DFT results

r²SCAN predicts that Lu2ZrO5 (P-1) has a bulk modulus of 170 GPa.
r²SCAN predicts that ZrMoSi (Pnma, no. 62) has a bulk modulus of 187 GPa.
r2SCAN+rVV10 gives Ag2MgGeTe4 (I-4) a net moment of 0.00 μB per atom.
HSE predicts that ordered InSb0.75As0.25 (P-43m, no. 215) has a calculated band gap of 0.23 eV.
r²SCAN predicts that Co7Ni (Fm-3m, no. 225) has a largest atomic moment of 1.99 μB, a magnetisation of 1.86 T, a size of the spin polarisation at Fermi level of 68 % and a lead of parallel spins over the best other order of 117 meV per magnetic atom.
GGA-PBEsol predicts that MnP-type NiSi has an energy of formation of -0.59 eV per atom. In experiments on it, the formation enthalpy is -20.5 kcal/mol (298 K).
r2SCANh predicts that CdAsP (I212121, no. 24) has a calculated least direct gap of 1.87 eV, a calculated band gap with spin-orbit coupling of 1.29 eV, a density of 5.09 g/cm³ and an energy above competing phases of 31 meV/atom.
r2SCAN+rVV10 predicts that Cu6Zn5Ge (P2/m, no. 10) has an elongation of the equilibrium shape of 1.06, a flatness of the equilibrium shape of 1.01, a share of the equilibrium shape on its main form of face of 24 %, a mean surface energy of the equilibrium shape of 1.337 J/m², a formation energy of a 5 nm particle of 0.078 eV per atom and a sphericity of the equilibrium shape of 0.92.
DD-r2SCANH with spin-orbit coupling gives AgMg2AlSe4 (I-42m) a calculated band gap of 3.59 eV.
HSE predicts that SrMgF4 (P21) has a calculated band gap of 9.09 eV.
r2SCAN+D4 predicts that Nb5S2 (I4/mmm) has an energy of formation of -0.68 eV per atom.
GGA-PBEsol predicts that the Nb2Co3Ge(10-12) surface (P63/mmc, no. 194) (spin polarisation off) has a work function of 4.09 eV.